Formula; System; Theory; Remark; Result
glassy InGaZnO4; "O atom (bonded to 3 In and 1 Ga; 3.74 Å from the defect) at interstitial H (charge -1; as a hydroxyl; nearest metals Ga at 2.4 Å, Ga at 2.5 Å, Zn at 2.8 Å, Ga at 2.9 Å and Ga at 3.1 Å)"; HSE06 on r²SCAN geometries; "such values missed their lab check; a learned potential made the glass; metals trap two of the electrons, and in HSE06 such forms are almost never as stable as charge +1; the sign means little, as η is near 1"; ¹⁷O QCC (C_Q) -1.93 MHz
amorphous InGaZnO_x (In/Ga/Zn molar ratio 2/3/1); "O atom (bonded to 2 In and 1 Ga; 3.22 Å from the defect) at interstitial H (charge +1; as a hydroxyl; nearest metals Ga at 2.4 Å, Zn at 2.8 Å, In at 2.8 Å, In at 3.4 Å and In at 3.5 Å)"; r²SCAN; "such values missed their lab check; a learned potential made the glass"; "¹⁷O QCC (C_Q) 5.07 MHz; asymmetry η_Q of the quadrupole coupling tensor 0.47"
amorphous InGaZnO_x (In/Ga/Zn molar ratio 2/1/1); "O atom (bonded to 1 In and 3 Zn; 3.12 Å from the defect) at an O vacancy (charge +2; the missing O was bonded to 2 In, 1 Ga and 1 Zn; nearest metals In at 2.1 Å, Zn at 2.4 Å, Ga at 2.4 Å, In at 2.7 Å and In at 3.5 Å)"; LAK on r²SCAN geometries; "such values missed their lab check; a learned potential made the glass; the structure isn't a minimum in HSE06"; ¹⁷O QCC (C_Q) -3.37 MHz
amorphous InGaZnO_x (In/Ga/Zn molar ratio 1/3/2); O atom (bonded to 1 In and 2 Ga at 1.84 to 2.21 Å), quenched structure 4, no defects; r²SCAN; "such values missed their lab check; a learned potential made the glass"; "¹⁷O QCC (C_Q) 5.37 MHz; asymmetry η_Q of the quadrupole coupling tensor 0.52"
amorphous InGaZnO_x (In/Ga/Zn molar ratio 3/1/1); "O atom (bonded to 2 In and 2 Zn; 3.47 Å from the defect) at an O vacancy holding one H (charge +1; as H on metal; the missing O was bonded to 2 In and 1 Zn; nearest metals In at 1.9 Å, In at 2.2 Å, Zn at 3.0 Å, Ga at 3.2 Å and In at 3.7 Å)"; HSE06 on r²SCAN geometries; "such values missed their lab check; a learned potential made the glass; includes a lasting rearrangement of the glass"; ¹⁷O QCC (C_Q) 2.55 MHz
amorphous InGaZnO_x (In/Ga/Zn molar ratio 1/3/6); "O atom (bonded to 1 In, 1 Ga and 2 Zn; 2.31 Å from the defect) at an O vacancy (charge +2; the missing O was bonded to 2 In, 1 Ga and 1 Zn; nearest metals In at 2.0 Å, Zn at 2.2 Å, Ga at 2.3 Å, In at 2.7 Å and Zn at 3.3 Å)"; LAK on r²SCAN geometries; "such values missed their lab check; a learned potential made the glass; includes a lasting rearrangement of the glass"; ¹⁷O QCC (C_Q) -1.50 MHz
amorphous InGaZnO_x (In/Ga/Zn molar ratio 1/1/2); "O atom (bonded to 1 Ga and 2 Zn; 3.05 Å from the defect) at an O vacancy holding one H (charge +1; as H on metal; the missing O was bonded to 2 In and 2 Zn; nearest metals Zn at 1.9 Å, In at 2.1 Å, In at 2.5 Å, Zn at 3.0 Å and Ga at 3.4 Å)"; LAK on r²SCAN geometries; "such values missed their lab check; a learned potential made the glass"; ¹⁷O QCC (C_Q) 4.81 MHz
glassy In2O3; O atom (bonded to 3 In at 2.09 to 2.21 Å), quenched structure 3, no defects; r²SCAN with semicore states; "such values missed their lab check; a learned potential made the glass"; ¹⁷O QCC (C_Q) 6.42 MHz